Calculated properties

* bare Cu(111) vs. bare amorphous HfO2, initial uptake of tetrakis(tert-butoxo)hafnium with no inhibitor, p_precursor = 10 Pa: transition-state theory on optB88-vdW//r2SCAN+rVV10 (no better than guessing on published processes) (remark: r2SCAN+rVV10 missed its lab check on sticking probabilities; first steps on ideal surfaces, not a film's selectivity; one patch of a glass that a learned potential made; the limits are for a further step that takes 1 s or no time; this approach missed its lab check on selectivity; uptake on bare HfO2 may be too high) lower limit of log10 of the uptake rate on Cu(111) divided by that on uncovered HfO2 at 250 °C -4.0, lower limit of log10 of the uptake rate on Cu(111) divided by that on uncovered HfO2 at 350 °C -6.5, log10 uptake-rate ratio Cu(111) / bare HfO2, upper limit, at 250 °C -1.0, log10 uptake-rate ratio Cu(111) / bare HfO2, upper limit, at 350 °C -2.1